{"compound": "Mo3 Te4", "space_group": "R-3", "system": "S substituting for Te (3-fold site), site fraction 1/16", "method": "DFT (r2SCAN)", "energy of substitution [eV]": -0.71}
{"compound": "ThIn2PbTe4", "space_group": "P2/m", "system": "Zn substituting for In (site 1 of 2), 1 in 8", "method": "DFT (r2SCAN)", "energy of substitution [eV]": 1.36}
{"compound": "Nb3Cr3C", "space_group": "Fd-3m", "system": "W substituting for Nb, 1 in 12", "method": "DFT (r2SCAN)", "energy of substitution [eV]": 0.50}
{"compound": "Ag1 Cu6", "space_group": "I4/mmm", "system": "Pt substituting for Ag, site fraction 1/5", "method": "DFT (PBEsol)", "energy of substitution [eV]": -0.60}